Simulation summary

PET-OMAD-S (machine-learned potential) gives MgSc2Au (Fm-3m) (remark: without LO-TO splitting) an ω_max(Γ) of 277 1/cm. MACE-MPA-0 (machine-learned potential) predicts that LaRh₂B₂C (I4/mmm, tetragonal) (at the lattice parameters of LaRh₂B₂N) (remark: without LO-TO splitting) has an ω_max(Γ) of 1250 1/cm. PET-OMAD-S (machine-learned potential) gives TiPtAl₅ (P4/mmm, tetragonal) (remark: without LO-TO splitting) an ω_max(Γ) of 346 1/cm. r2SCAN predicts that In₂Si₂S₃O₃ (P1, triclinic) (uniaxial strain ε = +2% along [001]) (remark: without LO-TO splitting) has an ω_max(Γ) of 871 1/cm. r2SCAN gives InGa₂AlSb₂As₂ (Cm, monoclinic) (remark: without LO-TO splitting) an ω_max(Γ) of 336 1/cm. SevenNet-0+D3(BJ) (machine-learned potential) predicts that SiSSe (C2/m, monoclinic) (-1.5% (001) biaxial strain) (remark: without LO-TO splitting) has an ω_max(Γ) of 564 1/cm. MACE-MPA-0 (machine-learned potential) predicts that CuInPd (P2₁/m, monoclinic) (remark: without LO-TO splitting) has an ω_max(Γ) of 184 1/cm. PET-OMAD-S (machine-learned potential) predicts that Ta2TiSi2C5 (P3m1) (-1.5% biaxial strain in the (11-20) plane) (remark: without LO-TO splitting) has an ω_max(Γ) of 813 1/cm.